Calculated properties

formula & space group & case & method & remark & result \\
\hline
Si-C cleavage by HF$_2$⁻(aq) in Si(OH)$_3$-CH$_2$SiH$_3$ (cluster model for SiC or SiCO) & - & 6 further explicit waters, etchant at 1 mol/L, associative path & PBE0-D3(BJ)/SMD//B3LYP-D4 & this method missed its lab check & ΔG of the reactant complex vs. separated reactants (25 °C) 5.6 kJ mol⁻¹; ΔG of TS1 for Si-F bond formation at 25 °C with respect to the separate reactants 68.2 kJ mol⁻¹; ΔG$_{IM}$ relative to the sum of the isolated reactants (adduct intermediate, T = 25 °C) 51.1 kJ mol⁻¹; ΔG‡ of TS2 for Si–C cleavage with 3 H transfers at 25 °C, measured from the separated reactants 143.7 kJ mol⁻¹; free energy of the product complex with respect to the isolated reactants at 25 °C -76.4 kJ mol⁻¹ \\
a-SiO$_2$ slab with 4.1 surface OH per nm² & - & reaction [CH3O3S]* + HfCp(NMe2)3 → NMe2* + [CH3O3S]Hf(C5H5)(NMe2)2 (HfCp(NMe2)3 = (cyclopentadienyl)tris(dimethylamido)hafnium) at a full inhibitor layer of methanesulfonic acid (bound by MeSO3H + OH* → CH3SO3* + H2O; 3.4 per nm²), less one molecule per cell,, 1.45 nm² cell, gas at 10 Pa & transition-state theory on HSE06-D3(BJ)//r²SCAN+rVV10 & not checked against measurements; one patch of a glass that a learned potential made; the slab has a lower form; with estimated vibrations & log10 of the net rate per site in s⁻¹ at 150 °C, ignoring competing reactions -8.3; log10 of the net rate per site in s⁻¹ at 250 °C, ignoring competing reactions -8.0; log10 of the net rate per site in s⁻¹ at 350 °C, ignoring competing reactions -7.8 \\
InGaZnO$_4$ (amorphous, low density, 5.53 g/cm³) & - & O atom (bonded to 2 In and 2 Zn at 2.04 to 2.10 Å), defect-free, quenched sample 3 & LAK on r²SCAN geometries & such values missed their lab check; a learned potential made the glass & oxygen-17 quadrupolar coupling C_Q 4.31 MHz \\
diamond-cubic Ge & Fd-3m & vacancy of Ge, at the measured lattice, charge -2, spin 1, about C3v symmetry, nucleus: Ge with 4 Ge at 2.46 to 2.52 Å, 4.44 Å from the atom with the most spin, mean of 3 alike & PBEsol on HSE06 geometries & the ground state is unsure; probably depends on the cell's size; sensitive to the k-mesh & Voronoi spin population of the atom 0.018 electrons \\
titanium(IV) carbide & Fm-3m & vacancy-assisted Si migration, on C's site, paired with a vacancy of C & RPBE on r²SCAN geometries & the same calculation in r2SCAN missed its lab check & activation energy for diffusion with a frozen-in vacancy concentration 1.83 eV \\
P + Ga system (two neutral atoms in free space) & - & lowest electronic state found, spin-unrestricted & scalar-relativistic r²SCAN & - & N↑ − N↓ at 1.1 Å separation 0.00; N↑ − N↓ at 1.2 Å separation 0.00; N↑ − N↓ at 1.3 Å separation 0.00; N↑ − N↓ at 1.4 Å separation 0.00; N↑ − N↓ at 1.5 Å separation 0.00; N↑ − N↓ at 1.6 Å separation 0.00 \\
wurtzite ZnO alloyed with Be at 16.7% of the cation sites & - & stress-free, one quasi-random Zn40Be8O48 cell & HSE06 & not checked against measurements & unit-cell edge length a 3.152 Å; c lattice parameter 5.070 Å \\
Pca2₁ ZrO$_2$ with 3.12% Ca on cation sites, compensated by vacancies on 1.56% of O sites & - & (001) film at -3% biaxial strain, one quasi-random Zr31CaO63 cell, single domain, axis 1 the long one and 3 along the polarization as counted from fluorite & r²SCAN+rVV10 & not checked against measurements & e$_{31}$ -0.23 C/m2; e$_{32}$ -2.27 C/m2; e$_{15}$ 0.06 C/m2; e$_{24}$ 0.85 C/m2 \\
amorphous In-Ga-Zn oxide (In:Ga:Zn = 1:3:6) & - & H atom (neighbours Zn at 1.79 Å (which has 5 O); nearest O at 2.39 and 2.60 Å) with the most spin in its sphere at interstitial H (charge 0; as H on metal; nearest metals Zn at 1.8 Å, Ga at 2.8 Å, Zn at 2.9 Å, Zn at 3.0 Å and Zn at 3.2 Å) & r2SCAN & a learned potential made the glass; the structure isn't a minimum in HSE06; this form is never the stable one in HSE06 & isotropic ¹H HFCC 1142 MHz; smallest-magnitude principal value of the ¹H hyperfine tensor 1140 MHz; A$_{mid}$(¹H) (hyperfine principal value of intermediate magnitude) 1142 MHz; principal hyperfine parameter A$_{ii}$ of ¹H (largest in magnitude) 1145 MHz \\
CH$_3$ adsorbed on the Cp-precovered, Al/Ni-terminated NiAl(110) surface (2.4 Cp/nm²) & - & 1.64 nm² cell & rev-vdW-DF2 & the search may have missed a lower arrangement of the layer & q$_{ads}$ (Bader) -0.66 e; change in work function due to adsorption -0.04 eV; highest adsorbate normal-mode frequency (harmonic approximation) 2970 cm^-1 \\
fluorinated β-Ga$_2$O$_3$ (010) surface with an F coverage of 11.6 nm⁻² & - & ligand transfer F* + SiCl4 → Cl* + SiFCl3, which hands Cl to a top Ga atom (originally bonded to 3 F and 2 O), 1.37 nm² cell & ωB97M-V//r²SCAN+rVV10 & r2SCAN+rVV10 missed its lab check on barriers; includes a rearrangement after desorption; the surface is metastable, as it has a lower form & effective activation energy E$_a$,eff (largest uphill climb from any state to a later one, desorption included) 0.39 eV \\
breakdown of CNH$_2$ already adsorbed on rhodium (111) into NH$_2$* and adsorbed C & - & - & rev-vdW-DF2 & this method missed its lab check & reaction barrier measured from the adsorbed reactant 1.79 eV \\
gas-phase electron-impact dissociative ionization CFClBrI + e⁻ → F⁺ + CClBrI + 2e⁻ & - & - & PBE0-D3(BJ)//ωB97X-D3(BJ) & - & 0 K thermochemical threshold energy 21.66 eV \\
theta-aluminum(III) oxide & - & H–H defect pair ($\mathrm{H_{i}}$–$\mathrm{H_{i}}$), in its lowest form at each charge & r2SCAN & the pair may not be bound; not checked against measurements & (2-/0) charge transition level above the VBM 4.21 eV; pressure dependence of the (0/-2) level above E$_V$, d(E$_T$ − E$_V$)/dP 15 meV/GPa; pressure coefficient of E$_C$ − ε(0/-2) 30 meV/GPa \\
Ge-substituted Pca2₁ Hf$_{0.5}$Zr$_{0.5}$O$_2$, 3.12% of cation sites & - & stress-free, one quasi-random Zr16Hf15GeO64 cell, uniform polarization reversal with the polar and spacer layers swapping roles & PBEsol & not checked against measurements; another path to the same state is lower & transition-state energy for polarization switching, relative to the initial polar state 77.9 meV per formula unit \\
the aqueous equilibrium [SnCl(H2O)3]⁺ ⇌ [SnCl(OH)(H2O)2] + H⁺ & - & - & ωB97M-V/C-PCM//B3LYP-D4 with no outer waters and a literature proton hydration energy & the same calculation in ωB97M-V/SMD missed its lab check & negative base-10 logarithm of the acid dissociation constant at 25 °C -2.3 \\
ZrO$_2$ + 3.12 at.% In + 3.12 at.% Nb (cation basis), orthorhombic Pbca, antipolar & - & stress-free, one quasi-random Zr30InNbO64 cell & PBEsol & not checked against measurements & energy relative to the polar orthorhombic Pca2_1 phase -11.4 meV per formula unit \\
the gas-phase reaction MoCl4(NMe2) → MoCl4 + NMe2 & - & - & r²SCAN-D4//PBE0-D3(BJ) & not checked against measurements & bond dissociation energy at 298 K (as an enthalpy) 174.0 kJ mol⁻¹ \\
gaseous SiF(NMe2)3 & - & name: tris(dimethylamino)fluorosilane & ωB97X-D3(BJ) & - & net atomic charge of silicon in the Hirshfeld scheme 0.49 e; net atomic charge of fluorine in the Hirshfeld scheme -0.21 e; Hirshfeld fragment charge of each dimethylamide ligand -0.09 e \\
amorphous MoO3 with 4.1 OH per nm² (a model of molybdenum's native oxide) & - & reaction O-[C6H11]* + HfCl4 → O-HfCl3* + [C6H11]Cl at a full inhibitor layer of 3-hexyne (bound by hexyne + H* → C6H11*; 2.7 per nm²), less one molecule per cell,, 1.46 nm² cell, gas at 10 Pa & transition-state theory on rev-vdW-DF2//r²SCAN+rVV10 & not checked against measurements; a structure isn't fully relaxed; from a constrained structure, not a true saddle; one patch of a glass that a learned potential made; with estimated vibrations & log10 of the net rate per site in s⁻¹ at 150 °C, ignoring competing reactions -13.9; log10 of the net rate per site in s⁻¹ at 250 °C, ignoring competing reactions -11.4; log10 of the net rate per site in s⁻¹ at 350 °C, ignoring competing reactions -9.7 \\
HfO$_2$ in space group Pca2₁ (No. 29) & - & (111) film at -3% biaxial strain, single domain, axis 1 the long one and 3 along the polarization as counted from fluorite & r2SCAN & not checked against measurements & piezoelectric charge constant d$_{33}$,f of a clamped film, perpendicular to the film plane -3.32 pm/V \\
pristine Ru(0001) & - & tricarbonyl(1,3-cyclohexadiene)ruthenium adsorbed on a full inhibitor layer of butanal (bound by butanal → C4H7O* + ½ H2; 3.8 per nm²), 1.57 nm² cell & r²SCAN+rVV10 & - & nearest-neighbor distance from the molecule's H to inhibitor O 2.27 Å; Ru height of the precursor above the pristine layer's top heavy atom 1.9 Å; net Bader charge of the adsorbed molecule -0.01 e \\
CF3 adsorbed on bare Cu(111) & - & coverage 1.14 per nm², intact & r²SCAN+rVV10 & this method missed its lab check & ΔE$_{ads}$ (negative means binding) -1.66 eV \\
amorphous oxide with a metal composition of In:Ga:Zn = 2:2:1 & - & O atom (bonded to 2 In and 2 Zn at 1.98 to 2.18 Å), defect-free, quenched sample 8 & r²SCAN with semicore states & such values missed their lab check; a learned potential made the glass & oxygen-17 quadrupolar coupling C_Q 3.08 MHz \\